Calculated properties

Calculations on monoclinic manganese silicide (Mn₂Si) (#12) with r2SCAN meta-GGA yield a compression modulus of 133 GPa.
Calculations on tetragonal yttrium titanium germanide (YTiGe) (#129) with GGA-PBEsol yield a compression modulus of 94 GPa.
With r2SCAN meta-GGA, we obtain for monoclinic molybdenum nitride (Mo₃₆N₁₉) (#8) a compression modulus of 316 GPa.
Calculations on trigonal sodium thorium sulfide (NaTh₂S₃) (#164) with r2SCAN meta-GGA yield a compression modulus of 63 GPa.
Calculations on rhombohedral Ga₂GeMgO₆ (#146) with r2SCAN meta-GGA yield a compression modulus of 216 GPa.
Calculations on rhombohedral cadmium platinum oxide (CdPtO₃) (#148) with r2SCAN meta-GGA yield a compression modulus of 165 GPa.
With r2SCAN meta-GGA, we obtain for Fe6GaSb3 (P63/m) a compression modulus of 76 GPa.
With r2SCAN meta-GGA, we obtain for rhombohedral nickel aluminum silicide (Ni₇Al₆Si₂) (#166) a compression modulus of 170 GPa.
With r2SCAN meta-GGA, we obtain for CsLaAu2Sb2 (P63/mmc) a compression modulus of 41 GPa.
With r2SCAN meta-GGA, we obtain for AcAsS (P4mm) a compression modulus of 66 GPa.
With r²SCAN+U, we obtain for tetragonal lead thorium oxide (Pb₂ThO₄) (#139) a compression modulus of 40 GPa.
Calculations on K2In(HF2)S2 (C2221) with r²SCAN+rVV10 yield a compression modulus of 37 GPa.
With r²SCAN+rVV10, we obtain for orthorhombic SeTeW (#58) a compression modulus of 44 GPa.
With r²SCAN+rVV10, we obtain for tetragonal CsSi (cesium monosilicide) (#137) a compression modulus of 16 GPa.
With r2SCAN meta-GGA, we obtain for Na2Mg2NiAl22Ti2O41 (C2/m) a compression modulus of 166 GPa.
With r²SCAN+rVV10, we obtain for cubic silver vanadium sulfide (Ag₃VS₄) (#215) a compression modulus of 64 GPa.